DFT results

* Ag3Al (C2/m), (100) surface, 10.0 Å film: r2SCAN+SOC density of electronic states g(E) within roughly 0.2 eV on either side of the Fermi level 0.282 states/eV per atom
* LaZnSi(100) slab (I-4m2), 6.3 Å thick film: HISS+SOC density of electronic states g(E) within roughly 0.2 eV on either side of the Fermi level 0.616 states/eV per atom
* PtAg2 (P-3m1): r²SCAN density of electronic states g(E) within roughly 0.2 eV on either side of the Fermi level 0.344 states/eV per atom, mean carrier speed at the Fermi energy 9.293 10⁵ m/s
* TiIr2Ga(100) slab (I4/mmm), 4.1 Å thick film: r2SCAN+SOC density of electronic states g(E) within roughly 0.2 eV on either side of the Fermi level 0.478 states/eV per atom
* Mg2Pd4AuBi(11-20) slab (R-3m), 11.3 Å thick film: HSE density of electronic states g(E) within roughly 0.2 eV on either side of the Fermi level 0.330 states/eV per atom
* VPd2Au2(110) slab (I4/mmm), 5.9 Å thick film: GGA-PBEsol density of electronic states g(E) within roughly 0.2 eV on either side of the Fermi level 0.917 states/eV per atom
* AgGa4Al3 (C2/m), (010) surface, 5.8 Å film: optB88-vdW density of electronic states g(E) within roughly 0.2 eV on either side of the Fermi level 0.415 states/eV per atom
* Hf8Si(100) slab (I4/mmm), 13.9 Å thick film: r²SCAN density of electronic states g(E) within roughly 0.2 eV on either side of the Fermi level 0.905 states/eV per atom
* MoPt5 (Cmmm): mBEEF density of electronic states g(E) within roughly 0.2 eV on either side of the Fermi level 1.071 states/eV per atom
* beta-Ta2N(11-20) slab, 10.5 Å thick film: HSE density of electronic states g(E) within roughly 0.2 eV on either side of the Fermi level 0.407 states/eV per atom
* MgZr, thin film exposing the (001) face, film thickness ~10 Å, {100}-oriented with respect to the parent cubic axes, Zn in place of the outermost Mg: HSE density of electronic states g(E) within roughly 0.2 eV on either side of the Fermi level 0.774 states/eV per atom
* YPt2Cu2(100) slab (I4/mmm), 5.6 Å thick film: r2SCAN+SOC (remark: doubtful) density of electronic states g(E) within roughly 0.2 eV on either side of the Fermi level 0.300 states/eV per atom